First-principles data

With r²SCAN+rVV10, we obtain for PbGeBr2Cl2 (Pm) a static k value of 16. In the lab, KN3 (I4/mcm) shows a static permittivity of 6.9. With r²SCAN+rVV10, we obtain for KN3 (C2/m) a static k value of 6. Calculations on rhombohedral GaF3 with r²SCAN+rVV10 yield a static k value of 6. Calculations on 3R-ZrCl2 with r²SCAN+rVV10 yield a static k value of 9.